Computed values

Calculations on Ba2CdTe (space group Fm-3m) with r2SCAN+rVV10 yield a density of 5.86 g/cm³, an energy above competing phases of 291 meV/atom, a cohesive energy of 3.01 eV/atom and a states at Fermi level of 1.00 per eV per atom.

With r2SCAN, we obtain for GeNa2O3 (space group Cmc21) a density of 3.37 g/cm³, an energy above competing phases of -61 meV/atom and a cohesive energy of 4.36 eV/atom. In experiments on GeNa2O3 (Cmc21), the density is 3.31 g/cm³ (orthorhombic).

Calculations on CuGeO7Tb3 (space group P63) with r2SCANh yield a density of 8.29 g/cm³.

With r2SCAN, we obtain for BaH6Ni2Rb (space group Fm-3m) a density of 5.14 g/cm³, an energy above competing phases of 144 meV/atom, a cohesive energy of 2.82 eV/atom and a states at Fermi level of 0.14 per eV per atom.

Calculations on tetragonal BiLaOS2 with r2SCAN+rVV10 yield a density of 6.26 g/cm³, an energy above competing phases of -5 meV/atom and a cohesive energy of 5.14 eV/atom.

With r2SCAN+rVV10, we obtain for B2O6S (space group C2) a density of 3.07 g/cm³, an energy above competing phases of 64 meV/atom and a cohesive energy of 5.58 eV/atom.

With r2SCAN, we obtain for BaBiO2Cl (space group Cmcm) a density of 6.22 g/cm³, an energy above competing phases of -58 meV/atom and a cohesive energy of 4.50 eV/atom.

With r2SCAN, we obtain for As2KSn2 (space group R-3m) a density of 4.96 g/cm³, an energy above competing phases of 16 meV/atom, a cohesive energy of 2.98 eV/atom and a states at Fermi level of 0.33 per eV per atom.

With r2SCAN, we obtain for S8V3 (space group P-3m1) a density of 3.31 g/cm³, a cohesive energy of 4.02 eV/atom and a states at Fermi level of 0.49 per eV per atom.

With r2SCAN, we obtain for CsGaO2 (space group P-62c) a density of 4.39 g/cm³ and a cohesive energy of 4.29 eV/atom.

Calculations on ThSi2-type BaGe2 with r2SCAN+rVV10 yield a density of 5.65 g/cm³, an energy above competing phases of 35 meV/atom, a cohesive energy of 4.06 eV/atom and a states at Fermi level of 0.36 per eV per atom. Measurements on it find a density of 5.6 g/cm³ (alpha-ThSi2 type, high-pressure phase, measured density).

Calculations on BaNNa3Sr (space group R3m) with r2SCAN yield a density of 2.39 g/cm³, an energy above competing phases of 8 meV/atom, a cohesive energy of 2.29 eV/atom and a states at Fermi level of 0.43 per eV per atom.